First-principles data

crystal & space group & case & functional & remark & result \\
\hline
(111)-oriented Si slab with one Si-H bond per top atom, to which 1.7 HF per nm² is then added & - & recoil ejection of Si(SiH)F2 from the surface, Si(SiH)F$_2$ recoiling as a unit along the outward normal, bound to the surface by 3 Si–Si bonds, its Si initially 2.98 Å below the uppermost atom, 1.15 nm² supercell at 0 K & r2SCAN & - & mean length of its Si-Si bonds to the surface (before the kick) 2.35 Å; Si-Si bond length within the group (before the kick) 2.33 Å; mean Si-F bond length within the group (before the kick) 1.60 Å; Si-H bond length within the group (before the kick) 1.48 Å; total Bader charge of the group (before the kick) -0.12 e \\
H-decorated O vacancy near the interface of amorphous HfO$_2$ on amorphous SiO$_2$ (interface model 2) & - & z = 1.0 Å into amorphous HfO$_2$, with z = 0 at interface 1 & HSE06 & one site in one model; the passivant doesn't stay bonded at the defect; its depth differs with its charge & net spin moment (charge state +2) 1 μB; length of the H atom's shortest bond, to O (charge state +2) 0.965 Å; intrinsic atomic orbital (IAO) charge of the H atom (charge state +2) 0.43 e; largest Hirshfeld spin of one atom, on Hf (charge state +2) 0.29 μB \\
monoclinic ZrO$_2$ & - & N-F pair (N$_\text{O}$–F$_\text{i}$), charge -1, spin 1/2, on the O site with 3 Zr at a mean 2.09 Å, about C1 symmetry, nucleus: O with 3 Zr at 2.05 to 2.11 Å, 2.45 Å from the atom with the most spin & PBEsol on HSE06 geometries & this charge is never the stable one & isotropic ¹⁷O hyperfine coupling a -26.3 MHz; axial ¹⁷O hyperfine coupling b (A∥ = a + 2b) -14.4 MHz; net spin on the atom (in its Voronoi cell) 0.090 electrons \\
the intermediate in the aqueous oxidation of the Si-Si bond of SiH2(SiH3)-SiH3 (a cluster model of silicon) by H2O2 & - & 1 further explicit water, etchant at 1 mol/L, multistep oxidation; at this point: with the bond whole & B3LYP-D4/C-PCM & - & Si-Si distance (bond to the leaving group) 2.346 Å \\
gaseous SbMe2(OiPr) & - & name: isopropoxodimethylantimony & G0W0@ωB97X-D3(BJ)//ωB97X-D3(BJ) & - & binding energy of occupied level 1 (counted from the highest, with levels of like energy grouped) 8.7 eV \\
α-Al$_2$O$_3$ & - & Ca-N pair (Ca$_\text{Al}$–N$_\text{O}$), charge +1, spin 1/2, about C1 symmetry, nucleus: Ca with 5 O at 2.09 to 2.50 Å and 1 N at 2.40 Å, part of the defect, 2.4 Å from the atom with the most spin & DD-PBE0 on HSE06 geometries & this charge is never the stable one; the isotropic part lacks core polarization & isotropic ⁴³Ca hyperfine coupling a 1.42 MHz; axial ⁴³Ca hyperfine coupling b (A∥ = a + 2b) -0.14 MHz \\
SiO2 on Si(001) under 1.5% biaxial tension & - & O atom (bonded to 2 Si at 1.60 to 1.62 Å with an angle of 149°; 4.3 Å from the defect's centre; 4.2 Å into the amorphous SiO2 from the other interface) at interstitial H (charge -1; 5.3 Å into the amorphous SiO2 from the interface) in a stack & HSE06 ΔSCF & atoms' shifts narrowly missed their lab check; one small model of the interface & core-level O 1s binding-energy shift (relative to the mean line inside the amorphous SiO2 without the defect) -0.79 eV \\
protolytic elimination of CH$_4$ from SiH$_2$ClCH$_3$ + H$_2$ to form SiH$_3$Cl in the gas phase & - & - & transition-state theory with Eckart tunneling on r²SCAN-D4//ωB97X-D3(BJ) & the same calculation in ωB97M-V missed its lab check on rates & log10 of the rate constant in cm³ molecule⁻¹ s⁻¹ (100 °C, high-pressure limit) -48.5; log10 of the rate constant in cm³ molecule⁻¹ s⁻¹ (200 °C, high-pressure limit) -40.9; log10 of the rate constant in cm³ molecule⁻¹ s⁻¹ (300 °C, high-pressure limit) -36.0; log10 of the rate constant in cm³ molecule⁻¹ s⁻¹ (400 °C, high-pressure limit) -32.5 \\
HCOOH adsorbed on bare Pt(111) & - & coverage 0.94 per nm², intact & r²SCAN+rVV10 & this method missed its lab check & adsorption energy (negative if bound) -0.77 eV \\
Re_5 on clean RuAl(110) & - & lowest total energy among the structures sampled, no cluster-surface reaction & PBEsol & the same calculation in r2SCAN+rVV10 missed its lab check & binding energy per atom against isolated adatoms (positive if bound) 0.73 eV; energy to detach one atom as an isolated adatom 0.75 eV; energy per atom relative to the bulk metal 1.55 eV; binding energy per atom against free atoms (positive if bound) 7.24 eV; energy to split into adsorbed clusters of 3 and 2 atoms 1.76 eV \\
A-type La$_2$O$_3$ & - & F substitutional on O (F$_\text{O}$), O site in a shell of 6 La, mean radius 2.73 Å, charge states +1 and 0 with net moments of 0 μB and 1 μB respectively & DD-r²SCAN & from an extrapolated curve; such barriers missed their lab check, and real ones can be far lower & classical capture barrier from the configuration-coordinate curves (electron capture at charge +1) 0.05 eV; Marcus capture barrier (electron capture at charge +1) 0.06 eV \\
H interstitial in an amorphous Ga-Zn mixed oxide (Ga:Zn = 2:1 by moles of metal) & - & model 3 (168 atoms/cell), Fermi level at E$_C$, reservoir ½H$_2$ & HSE06 & a learned potential made the glass; not checked against measurements & formation energy at the most stable site (charge -1, counting only the hydride at -1) 0.22 eV \\
amorphous Ga-Zn oxide (Ga:Zn = 1:1) & - & Zn atom (bonded to 4 O; 3.61 Å from the defect) at an O vacancy (charge 0; the missing O was bonded to 3 Ga; nearest metals Ga at 1.5 Å, Ga at 1.9 Å, Ga at 2.1 Å, Zn at 3.2 Å and Zn at 3.6 Å) & r2SCAN & such values missed their lab check; a learned potential made the glass; includes a lasting rearrangement of the glass; the sign means little, as η is near 1 & quadrupole coupling C_Q of ⁶⁷Zn 9.7 MHz; field-gradient asymmetry η 0.98 \\
isolated Nb adatom on Cu(110) & - & - & RPBE & the same calculation in r2SCAN+rVV10 missed its lab check on barriers; the adatom is metastable, as it's lower once it enters or rearranges the surface; functionals disagree on its spin & hopping diffusion barrier in the easiest direction 0.147 eV; hopping diffusion barrier in the second easiest direction 1.651 eV; barrier for exchange with a surface atom 0.109 eV \\
Si-N bond breaking by H$_2$F$_3$⁻(aq) in SiCN modeled as a Si(CH$_2$SiH$_3$)(OH)$_2$-NHSiH$_3$ cluster & - & explicit solvation by 3 further H2O, 1 mol dm⁻³ etchant, by an associative mechanism & ωB97M-V/SMD//B3LYP-D4 & this method missed its lab check; ωB97M-V's Si-N barriers are far below those from measured etch rates & Gibbs energy barrier at 25 °C (largest rise from the reactants or any minimum reached first) 53.6 kJ/mol; log10 of the Eyring rate per bond in s⁻¹ (25 °C, 1 mol/L of etchant) 3.4; log10 of the second-order Eyring rate constant per bond in L mol⁻¹ s⁻¹ (25 °C, dilute limit) 3.4 \\
gaseous BiC4H10 in the saturated vapor over solid Bi2(Et)4 & - & molecular crystal, space group P21/c, 2 formula units per primitive cell & r²SCAN-D4//rev-vdW-DF2 & the same calculation in rev-vdW-DF2 missed its lab check on differences between like compounds; melting and decomposition are ignored; this method overstates metal-organics' vapor pressures, on average over tenfold & mole fraction (at the temperature where the vapor pressure is 1 Torr) 2.8e-08 \\
regular O atom near the interface of nitrided SiO2 on the polar faces of 4H-SiC & - & 0.6 Å into the amorphous SiO2 from interface 2, the C face, (000-1), of 4H-SiC against nitrided SiO2, total charge +1, reaction: H in a bond of the channel → H on the interface's O & HSE06 & one path at one site in one model; not checked against measurements & forward barrier 1.34 eV; reverse barrier 2.33 eV; reaction energy (final less initial state) -0.99 eV \\
the reaction Ir(cod)(Cp)* + O* → Ir(cyclo[CCH2CH2CHCHCH2CH2CH])(Cp)* + OH* on Ir(211) & - & cod: 1,5-cyclooctadiene & harmonic transition-state theory on r²SCAN+rVV10//rev-vdW-DF2 & the same calculation in rev-vdW-DF2 missed its lab check on barriers; an adsorbate's ring lies on the surface, and has nearly left its metal; the barrier may be far too high, as the path may not begin at the reactant's lowest pose & log10 of the forward rate constant in s⁻¹ (200 °C, per site at unit coverages) -13.4; log10 of the forward rate constant in s⁻¹ (300 °C, per site at unit coverages) -8.8; log10 of the forward rate constant in s⁻¹ (400 °C, per site at unit coverages) -5.6 \\
clean (111) surface of CuO & - & reaction Cu* + H(Me2amd)(g) → Cu(Me2amd)* + H* (on O) (Me2amd = N,N'-dimethylacetamidinate) at a top Cu atom (originally bonded to 3 O), surface area of 1.39 nm² per cell & RPBE//r²SCAN+rVV10 & not checked against measurements; its electronic state is in doubt; r2SCAN+rVV10 distorts this crystal's cell & reaction energy of the ligand's uptake -0.57 eV \\
Ti(0001) with 3.4 Br/nm² on the terrace & - & etch step *TiBr2 + *Br → TiBr3(g) (the Ti is an adatom, and takes Br from the terrace), surface area of 1.19 nm² per cell & RPBE//r²SCAN+rVV10 & not checked against measurements; its electronic state is in doubt; r2SCAN+rVV10's magnetism here may be an artefact & reaction energy (to the adsorbed products, before desorption) 0.05 eV \\
a-Al$_2$O$_3$/β-Ga$_2$O$_3$($\bar{2}$01) & - & O vacancy with added 2 F (charge 0; 0.9 Å into the amorphous Al2O3 from the interface; nearest its centre are F at 0.9 Å, F at 1.3 Å and Al at 1.6 Å) in a stack & PBEsol on HSE06 geometries & atoms' shifts narrowly missed their lab check; one small model of the interface; the glass has partly ordered & initial-state Al 2p binding-energy shift caused by the defect (one atom 1.6 Å from the defect's centre) 0.33 eV; initial-state Al 2p binding-energy shift caused by the defect (one atom 2.4 Å from the defect's centre) 0.48 eV; initial-state Al 2p binding-energy shift caused by the defect (one atom 2.5 Å from the defect's centre) -0.22 eV; initial-state O 1s binding-energy shift caused by the defect (one atom 2.6 Å from the defect's centre) 0.01 eV; initial-state O 1s binding-energy shift caused by the defect (one atom 2.7 Å from the defect's centre, the lower in value of 2 sorts there) -0.40 eV; initial-state O 1s binding-energy shift caused by the defect (one atom 2.7 Å from the defect's centre, the higher in value of 2 sorts there) -0.12 eV \\
SiH$_4$ on NiSi$_2$(111) with Si termination and an Cl precoverage of 9.5 per nm² & - & in-plane cell area 1.15 nm² & RPBE//rev-vdW-DF2 & the same calculation in rev-vdW-DF2 missed its lab check on clean surfaces; the surface itself rearranges & adsorption energy (negative if bound) 0.09 eV; change in adsorption energy from the clean surface (positive if weaker) 0.00 eV \\
ferroelectric LiNbO$_3$ & R3c & Ar interstitial (Ar$_\text{i}$), dopant-favourable growth limit, μ_Ar − μ_Ar(elemental) = 0 eV & r²SCAN with HSE06 band edges & a lower state may be missing; not checked against measurements & formation energy with Fermi level at valence band top (charge +1) 3.02 eV \\
aqueous-phase [Ta(C$_6$H$_6$NO$_6$)(OH)$_2$(H$_2$O)] & - & pentagonal bipyramidal, singlet, ligand bound by 1 amine N and 3 carboxyl O; ligand, in any protonation state: nitrilotriacetate & B3LYP-D4/C-PCM with no outer waters & - & highest harmonic wavenumber 3819 cm-1 \\